Calculated properties

monoclinic ordered Ta₀.₅Nb₂.₅C₂ (space group C2/m) by DFT (r2SCAN) → interband imaginary permittivity ε″ at 3 eV 17, interband imaginary permittivity ε″ at 5 eV 12
tetragonal PtCu₁₅Au₄ (space group P4/mmm) by DFT (r2SCAN) → interband imaginary permittivity ε″ at 3 eV 7.9, interband imaginary permittivity ε″ at 5 eV 5.1
tetragonal Ta₄NbRu₃ (space group P4/mmm) by DFT (r2SCAN) → interband imaginary permittivity ε″ at 3 eV 25, interband imaginary permittivity ε″ at 5 eV 15
rhombohedral BaNiIrCu (space group R3m) by DFT (r2SCAN) → interband imaginary permittivity ε″ at 0.5 eV 59, interband imaginary permittivity ε″ at 0.75 eV 27, interband imaginary permittivity ε″ at 1 eV 15, interband imaginary permittivity ε″ at 1.25 eV 17, interband imaginary permittivity ε″ at 1.5 eV 21, interband imaginary permittivity ε″ at 2 eV 21
monoclinic Au₃GaAl₂ (space group P2₁/m) by DFT (r2SCAN) → interband imaginary permittivity ε″ at 0.5 eV 65, interband imaginary permittivity ε″ at 0.75 eV 50, interband imaginary permittivity ε″ at 1 eV 45, interband imaginary permittivity ε″ at 1.25 eV 32, interband imaginary permittivity ε″ at 1.5 eV 29, interband imaginary permittivity ε″ at 2 eV 26
Sr2RhIr3Ga4 (space group P-4m2) by DFT (r2SCAN) → interband imaginary permittivity ε″ at 3 eV 11, interband imaginary permittivity ε″ at 5 eV 5.0
tetragonal Ca₂NiO₄ (space group I4/mmm) by r²SCAN+U → interband imaginary permittivity ε″ at 0.5 eV 9.2, interband imaginary permittivity ε″ at 0.75 eV 4.8, interband imaginary permittivity ε″ at 1 eV 5.1, interband imaginary permittivity ε″ at 1.25 eV 5.5, interband imaginary permittivity ε″ at 1.5 eV 3.6, interband imaginary permittivity ε″ at 2 eV 2.8
hexagonal Zr₆CuAl₂ (space group P-62m) by DFT (r2SCAN) → interband imaginary permittivity ε″ at 0.5 eV 45, interband imaginary permittivity ε″ at 0.75 eV 30, interband imaginary permittivity ε″ at 1 eV 19, interband imaginary permittivity ε″ at 1.25 eV 22, interband imaginary permittivity ε″ at 1.5 eV 26, interband imaginary permittivity ε″ at 2 eV 24
tetragonal PrCu₂Ge₂ (space group I4/mmm) by DFT (r2SCAN) → interband imaginary permittivity ε″ at 0.5 eV 12, interband imaginary permittivity ε″ at 0.75 eV 15, interband imaginary permittivity ε″ at 1 eV 24, interband imaginary permittivity ε″ at 1.25 eV 24, interband imaginary permittivity ε″ at 1.5 eV 20, interband imaginary permittivity ε″ at 2 eV 16
tetragonal TaAl₄ (space group I4/m) by DFT (r2SCAN) → interband imaginary permittivity ε″ at 0.5 eV 43, interband imaginary permittivity ε″ at 0.75 eV 19, interband imaginary permittivity ε″ at 1 eV 15, interband imaginary permittivity ε″ at 1.25 eV 18, interband imaginary permittivity ε″ at 1.5 eV 18, interband imaginary permittivity ε″ at 2 eV 31
orthorhombic Y₂MgAl₂ (space group Cmmm) by DFT (r2SCAN) → interband imaginary permittivity ε″ at 3 eV 12, interband imaginary permittivity ε″ at 5 eV 7.8
tetragonal MgZrRh₂ (space group P4/mmm) by DFT (r2SCAN) → interband imaginary permittivity ε″ at 3 eV 14, interband imaginary permittivity ε″ at 5 eV 11